Formula  System  Theory  Remark  Result
alpha-quartz SiO₂  S–Cu complex (S_O–Cuᵢ), charge +1, atom: Cu with 3 O at 1.97 to 2.30 Å and 1 S at 2.13 Å, part of the defect  r²SCAN ΔSCF  such values missed their lab check, which had only other elements  core-level Cu 2p binding-energy shift (relative to interstitial Cu at charge +1) 0.00 eV; initial-state part of the Cu 2p shift (relative to interstitial Cu at charge +1) 0.35 eV; final-state (screening) part of the Cu 2p shift (relative to interstitial Cu at charge +1) -0.35 eV
Si  In–Cu complex (In_Si–Cuᵢ), charge 0, atom: Cu with 9 Si at 2.41 to 2.85 Å and 1 In at 2.69 Å, part of the defect  PBEsol ΔSCF on r²SCAN geometries  such values missed their lab check, which had only other elements; one k-point can split like atoms by about 0.3 eV  core-level Cu 2p binding-energy shift (relative to interstitial Cu at charge +1) -0.48 eV